First-principles data

According to r²SCAN+U, Na2MnP2O7 (sodium manganese pyrophosphate) (space group P1, no. 1) has a P–O nearest-neighbor distance of 1.51 Å, a Mn–O nearest-neighbor distance of 2.08 Å and a Na–O nearest-neighbor distance of 2.21 Å. At the r²SCAN+rVV10 level, Ba2Ag2USe5 (space group C2/m, no. 12) shows an Ag–Se nearest-neighbor distance of 2.61 Å, a U–Se nearest-neighbor distance of 2.81 Å and a Ba–Se nearest-neighbor distance of 3.22 Å.